compound	space group	functional	result
C6H5N2NaO6	C2	r2SCAN+rVV10	average partial charge on sodium by Bader partitioning 0.90 e; average partial charge on carbon by Bader partitioning 0.24 e; average partial charge on oxygen by Bader partitioning -0.76 e; average partial charge on nitrogen by Bader partitioning 0.30 e; average partial charge on hydrogen by Bader partitioning 0.32 e
hafnium platinum germanide Hf2Pt9Ge	P4/mmm	r2SCAN	average partial charge on hafnium by Bader partitioning 2.01 e; average partial charge on platinum by Bader partitioning -0.53 e; average partial charge on germanium by Bader partitioning 0.74 e
yttrium gold silicide Y2Au12Si7	P-3	r2SCAN	average partial charge on yttrium by Bader partitioning 1.85 e; average partial charge on gold by Bader partitioning -0.75 e; average partial charge on silicon by Bader partitioning 0.76 e
Ac2SiBr2	P-3m1	r2SCAN+rVV10	average partial charge on actinium by Bader partitioning 1.85 e; average partial charge on silicon by Bader partitioning -2.12 e; average partial charge on bromine by Bader partitioning -0.79 e
Cs3Bi2I6Cl3	P-3m1	r2SCAN+rVV10	average partial charge on cesium by Bader partitioning 0.86 e; average partial charge on bismuth by Bader partitioning 1.36 e; average partial charge on iodine by Bader partitioning -0.52 e; average partial charge on chlorine by Bader partitioning -0.73 e
magnesium manganese germanide MgMnGe	P4/nmm	r2SCAN	average partial charge on magnesium by Bader partitioning 1.58 e; average partial charge on manganese by Bader partitioning 0.28 e; average partial charge on germanium by Bader partitioning -1.86 e
CsAu(SO4)2	P2_1/c	r2SCAN	average partial charge on cesium by Bader partitioning 0.94 e; average partial charge on gold by Bader partitioning 1.34 e; average partial charge on sulfur by Bader partitioning 4.00 e; average partial charge on oxygen by Bader partitioning -1.29 e
La5Mg4Zn4	I4/m	r2SCAN	average partial charge on lanthanum by Bader partitioning 0.95 e; average partial charge on magnesium by Bader partitioning 0.99 e; average partial charge on zinc by Bader partitioning -2.18 e
Rb3MnF7	P4/mbm	r2SCAN+U	average partial charge on rubidium by Bader partitioning 0.92 e; average partial charge on manganese by Bader partitioning 2.26 e; average partial charge on fluorine by Bader partitioning -0.72 e
Ca2Bi2O7	Imma	r2SCAN	average partial charge on calcium by Bader partitioning 1.65 e; average partial charge on bismuth by Bader partitioning 2.63 e; average partial charge on oxygen by Bader partitioning -1.22 e
NaMgH3	Pnma	r2SCAN	average partial charge on sodium by Bader partitioning 0.86 e; average partial charge on magnesium by Bader partitioning 1.66 e; average partial charge on hydrogen by Bader partitioning -0.84 e
Ti3Fe5	P4/mmm	r2SCAN	average partial charge on titanium by Bader partitioning 1.20 e; average partial charge on iron by Bader partitioning -0.72 e
SrCuO2	Cmcm	r2SCAN	average partial charge on strontium by Bader partitioning 1.57 e; average partial charge on copper by Bader partitioning 1.01 e; average partial charge on oxygen by Bader partitioning -1.29 e
lanarkite (dilead oxide sulfate)	-	r2SCAN	average partial charge on lead by Bader partitioning 1.46 e; average partial charge on sulfur by Bader partitioning 4.05 e; average partial charge on oxygen by Bader partitioning -1.39 e
Ba8Sb5Te	I-4	r2SCAN+rVV10	average partial charge on barium by Bader partitioning 1.28 e; average partial charge on antimony by Bader partitioning -1.75 e; average partial charge on tellurium by Bader partitioning -1.43 e
intermetallic ScMgZn10	Pmmm	r2SCAN	average partial charge on scandium by Bader partitioning 1.52 e; average partial charge on magnesium by Bader partitioning 1.56 e; average partial charge on zinc by Bader partitioning -0.31 e